Simulation summary

With transition-state theory on optB88-vdW//r2SCAN+rVV10, we obtain for the reaction N-H* + HfCp(NMe2)3 → N-Hf(C5H5)(NMe2)2* + HNMe2 (HfCp(NMe2)3 = (cyclopentadienyl)tris(dimethylamido)hafnium) at a full inhibitor layer of butyltrihydroxysilane (bound by Si(nBu)(OH)3 + NH2* → SiC4H11O3* + NH3; 3.4 per nm²), less one molecule per cell, on amorphous Si3N4 with 4.3 NH2 and 4.3 NH per nm² (1.16 nm² cell, gas at 10 Pa) (remark: not checked against measurements; an unconfirmed saddle; its edge-sharing tetrahedra may be unusually reactive; one patch of a glass that a learned potential made; the reference layer relaxed to a lower form; the slab has a lower form; with estimated vibrations) a log10 of the net rate per site in s⁻¹ at 150 °C, ignoring competing reactions of -19.8, a log10 of the net rate per site in s⁻¹ at 250 °C, ignoring competing reactions of -15.1 and a log10 of the net rate per site in s⁻¹ at 350 °C, ignoring competing reactions of -13.3.

Calculations on the reaction OH* + pyrrole → NC4H4* + H2O on methylated amorphous SiO2 (a model of SiOCH), with 2.8 Si-CH3 and 1.4 OH per nm² (1.45 nm² cell, gas at 10 Pa) with transition-state theory on rev-vdW-DF2//r2SCAN+rVV10 (remark: this method missed its lab check on sticking probabilities; one patch of a glass that a learned potential made; the slab may have a lower form) yield a log10 of the net rate per site in s⁻¹ at 150 °C, ignoring competing reactions of -15.4, a log10 of the net rate per site in s⁻¹ at 250 °C, ignoring competing reactions of -12.5, a log10 of the net rate per site in s⁻¹ at 350 °C, ignoring competing reactions of -10.5 and a log10 of the net rate per site in s⁻¹ at 450 °C, ignoring competing reactions of -9.0.

With transition-state theory on rev-vdW-DF2//r2SCAN+rVV10, we obtain for the reaction O-[C5H13O2Si]* + Hf(NEtMe)4 → O-Hf(NEtMe)3* + [C5H13O2Si]NEtMe* (Hf(NEtMe)4 = tetrakis(ethylmethylamido)hafnium) at a full inhibitor layer of trimethoxy(propyl)silane (bound by Si(nPr)(OMe)3 + H* → SiC5H13O2* + CH4O; 2.5 per nm²), less one molecule per cell, on a-HfO2 with an OH site density of 6.7 sites/nm² (surface cell area 1.19 nm², p = 10 Pa) (remark: not checked against measurements; a by-product's leaving isn't counted; an unconfirmed saddle; crowded by its periodic images; one patch of a glass that a learned potential made; other bonds change too; the product can fall back, so it assumes a further step that takes 1 s; with estimated vibrations) a log10 of the net rate per site in s⁻¹ at 150 °C, ignoring competing reactions of -20.7, a log10 of the net rate per site in s⁻¹ at 250 °C, ignoring competing reactions of -20.6 and a log10 of the net rate per site in s⁻¹ at 350 °C, ignoring competing reactions of -20.6.

Calculations on the reaction [C4H9O3P]H* + MoOCl4 → [C4H9O3P]MoOCl3* + HCl at a full inhibitor layer of butylphosphonic acid (bound by BuPO3H2 → PC4H10O3* + ½ H2; 5.6 per nm²) on pristine (100) surface of TiN (surface cell area 1.78 nm², p = 10 Pa) with transition-state theory on optB88-vdW//r2SCAN+rVV10 (remark: not checked against measurements; each molecule is taken to wait as the bound ion; from a constrained structure, not a true saddle; its electronic state is in doubt; the adsorbed precursor is ionized, so this holds only at about one per cell; the final products' energy is unknown; with estimated vibrations) yield a log10 of the net rate per site in s⁻¹ at 250 °C, ignoring competing reactions of -51.3, a log10 of the net rate per site in s⁻¹ at 400 °C, ignoring competing reactions of -40.1 and a log10 of the net rate per site in s⁻¹ at 550 °C, ignoring competing reactions of -33.1.

With transition-state theory on r2SCAN+rVV10, we obtain for the reaction MoCl5 → MoCl4* + Cl* at a full inhibitor layer of isopropanol (bound by iPrOH + OH* → C3H7O* + H2O; 3.6 per nm²), less one molecule per cell, on a-Al2O3 with an OH site density of 7.2 sites/nm² (surface cell area 1.11 nm², p = 10 Pa) (remark: not checked against measurements; a product has no bond to the surface, and might desorb; a surface atom is drawn up, over an unknown barrier; from a constrained structure, not a true saddle; one patch of a glass that a learned potential made; other bonds change too; the product can fall back, so it assumes a further step that takes 1 s; the slab has a lower form; with estimated vibrations) a log10 of the net rate per site in s⁻¹ at 250 °C, ignoring competing reactions of 3.0, a log10 of the net rate per site in s⁻¹ at 400 °C, ignoring competing reactions of -0.8 and a log10 of the net rate per site in s⁻¹ at 550 °C, ignoring competing reactions of -3.1.

With transition-state theory on rev-vdW-DF2//r2SCAN+rVV10, we obtain for the reaction Hf(OtBu)4 → Hf(OtBu)3* + OtBu* (Hf(OtBu)4 = tetrakis(tert-butoxo)hafnium) at a full inhibitor layer of bis(dimethylamino)dimethylsilane (bound by SiMe2(NMe2)2 → SiC4H12N* + C2H6N*; 1.3 per nm²) on clean (110) surface of tungsten (surface cell area 1.48 nm², p = 10 Pa) (remark: not checked against measurements; from a constrained structure, not a true saddle; the final products' energy is unknown; the inhibitors move aside, over an unknown barrier; with estimated vibrations) a log10 of the net rate per site in s⁻¹ at 150 °C, ignoring competing reactions of -38.7, a log10 of the net rate per site in s⁻¹ at 250 °C, ignoring competing reactions of -32.7 and a log10 of the net rate per site in s⁻¹ at 350 °C, ignoring competing reactions of -28.6.

With transition-state theory on optB88-vdW//r2SCAN+rVV10, we obtain for the reaction Mo(MeCp)(CO)2(NO) → Mo(MeCp)(CO)(NO)* + CO* (Mo(MeCp)(CO)2(NO) = dicarbonyl(methylcyclopentadienyl)(nitrosyl)molybdenum) on clean (0001) surface of ruthenium (surface cell area 1.01 nm², p = 10 Pa) (remark: r2SCAN+rVV10 missed its lab check on sticking probabilities; a structure isn't fully relaxed) a log10 of the net rate per site in s⁻¹ at 150 °C, ignoring competing reactions of 4.2, a log10 of the net rate per site in s⁻¹ at 250 °C, ignoring competing reactions of 4.2, a log10 of the net rate per site in s⁻¹ at 350 °C, ignoring competing reactions of 4.1 and a log10 of the net rate per site in s⁻¹ at 450 °C, ignoring competing reactions of 4.0.

With transition-state theory on r2SCAN+rVV10, we obtain for the reaction Hf(OtBu)4 → C16H35HfO4* + H* (by C-H scission; Hf(OtBu)4 = tetrakis(tert-butoxo)hafnium) at a full inhibitor layer of acetylacetone (enol) (bound by Hacac → C5H7O2* + ½ H2; 2.7 per nm²), less one molecule per cell, on clean (111) surface of copper (surface cell area 1.48 nm², p = 10 Pa) (remark: not checked against measurements; assumes that the H is carried off; the inhibitors move aside, over an unknown barrier; with estimated vibrations) a log10 of the net rate per site in s⁻¹ at 150 °C, ignoring competing reactions of -8.9, a log10 of the net rate per site in s⁻¹ at 250 °C, ignoring competing reactions of -8.2 and a log10 of the net rate per site in s⁻¹ at 350 °C, ignoring competing reactions of -7.8.

With transition-state theory on optB88-vdW//r2SCAN+rVV10, we obtain for the reaction O-H* + MoO2(acac)2 → O-MoO2(acac)* + Hacac (MoO2(acac)2 = bis(acetylacetonato)dioxomolybdenum) on a-Ta2O5 with an OH site density of 4.7 sites/nm² (surface cell area 1.27 nm², p = 10 Pa) (remark: r2SCAN+rVV10 missed its lab check on sticking probabilities; a higher saddle may lie on the way; a lower path may exist; one patch of a glass that a learned potential made; the slab has a lower form) a log10 of the net rate per site in s⁻¹ at 150 °C, ignoring competing reactions of 4.2, a log10 of the net rate per site in s⁻¹ at 250 °C, ignoring competing reactions of 4.1, a log10 of the net rate per site in s⁻¹ at 350 °C, ignoring competing reactions of 4.1 and a log10 of the net rate per site in s⁻¹ at 450 °C, ignoring competing reactions of 4.0.

With transition-state theory on HSE06-D3(BJ)//r2SCAN+rVV10, we obtain for the reaction AsH3 → AsH2* + H* (opening one of the surface's Si-Si bonds) on Si(110), with one H on each top Si atom (1.25 nm² cell, gas at 10 Pa) (remark: r2SCAN+rVV10 missed its lab check on sticking probabilities; the product can fall back, so it assumes a further step that takes 1 s; with estimated vibrations) a log10 of the net rate per site in s⁻¹ at 150 °C, ignoring competing reactions of -20.3, a log10 of the net rate per site in s⁻¹ at 250 °C, ignoring competing reactions of -16.1, a log10 of the net rate per site in s⁻¹ at 350 °C, ignoring competing reactions of -13.4 and a log10 of the net rate per site in s⁻¹ at 450 °C, ignoring competing reactions of -12.8.

With transition-state theory on rev-vdW-DF2//r2SCAN+rVV10, we obtain for the reaction Mo(CO)6 → Mo(CO)5* + CO* at a full inhibitor layer of benzotriazole (bound by benzotriazole → C6H5N3*; 2.0 per nm²) on clean (110) surface of molybdenum (surface cell area 1.54 nm², p = 10 Pa) (remark: not checked against measurements; a higher saddle may lie on the way; from a constrained structure, not a true saddle; the inhibitors move aside, over an unknown barrier; the product can fall back, so it assumes a further step that takes 1 s; with estimated vibrations) a log10 of the net rate per site in s⁻¹ at 150 °C, ignoring competing reactions of 4.0, a log10 of the net rate per site in s⁻¹ at 250 °C, ignoring competing reactions of 0.8 and a log10 of the net rate per site in s⁻¹ at 350 °C, ignoring competing reactions of -1.8.

Calculations on the reaction Ru(EtCp)2 → C14H17Ru* + H* (by C-H scission, and then H2O leaves to the gas; Ru(EtCp)2 = bis(ethylcyclopentadienyl)ruthenium) at a full inhibitor layer of ethanol (bound by EtOH + OH* → C2H5O* + H2O; 5.6 per nm²), less one molecule per cell, on Cu2O(100) with 5.6 bridging OH per nm² (a model of copper's native oxide) (1.43 nm² cell, gas at 10 Pa) with transition-state theory on r2SCAN+rVV10 (remark: not checked against measurements; from a constrained structure, not a true saddle; the highest top is that of the by-product's leaving; with estimated vibrations) yield a log10 of the net rate per site in s⁻¹ at 150 °C, ignoring competing reactions of -13.1, a log10 of the net rate per site in s⁻¹ at 250 °C, ignoring competing reactions of -10.7 and a log10 of the net rate per site in s⁻¹ at 350 °C, ignoring competing reactions of -9.0.

Calculations on the reaction O-H* + Ru(EtCp)2 → O-Ru(EtCp)* + EtCpH (Ru(EtCp)2 = bis(ethylcyclopentadienyl)ruthenium) at a full inhibitor layer of (dimethylamino)trimethylsilane (bound by SiMe3(NMe2) + H* → SiC3H9* + C2H7N; 3.0 per nm²), less one molecule per cell, on hydroxylated m-ZrO2(-111), bridging OH coverage 4.5 nm⁻² (surface cell area 1.33 nm², p = 10 Pa) with transition-state theory on HSE06-D3(BJ)//r2SCAN+rVV10 (remark: not checked against measurements; with estimated vibrations) yield a log10 of the net rate per site in s⁻¹ at 150 °C, ignoring competing reactions of -27.3, a log10 of the net rate per site in s⁻¹ at 250 °C, ignoring competing reactions of -22.5 and a log10 of the net rate per site in s⁻¹ at 350 °C, ignoring competing reactions of -19.1.